DFT results

- Ta3Co2Si (Fd-3m, No. 227): DFT (r2SCAN) ρ 13.40 g/cm^3, decomposition energy (negative if stable) 72 meV atom⁻¹, atomisation energy per atom 6.66 eV/atom, electronic density of states at the Fermi level N(EF) 0.75 per eV per atom
- Hf2MnCo3 (R-3m, No. 166): DFT (r2SCAN) ρ 11.60 g/cm^3, decomposition energy (negative if stable) 72 meV atom⁻¹, atomisation energy per atom 5.31 eV/atom, electronic density of states at the Fermi level N(EF) 0.58 per eV per atom
- Mn2InN (P63/mmc): DFT (r2SCAN) ρ 6.87 g/cm^3, decomposition energy (negative if stable) 37 meV atom⁻¹, atomisation energy per atom 3.76 eV/atom, electronic density of states at the Fermi level N(EF) 0.27 per eV per atom
- NaMg7Hg23BS32 (Cm): HSEsol ρ 6.34 g/cm^3, decomposition energy (negative if stable) 47 meV atom⁻¹
- LuCo4Si2 (P42/mnm): DFT (r2SCAN) ρ 8.56 g/cm^3, decomposition energy (negative if stable) 93 meV atom⁻¹, atomisation energy per atom 5.10 eV/atom, electronic density of states at the Fermi level N(EF) 0.72 per eV per atom
- orthorhombic PrAlO3: DFT (r2SCAN) ρ 6.67 g/cm^3, decomposition energy (negative if stable) -98 meV atom⁻¹
- BaBAsO5 (P3221): DFT (r2SCAN) ρ 4.56 g/cm^3, decomposition energy (negative if stable) -17 meV atom⁻¹, atomisation energy per atom 5.52 eV/atom
- Ni3MnO6 (R3): r2SCAN+U ρ 5.85 g/cm^3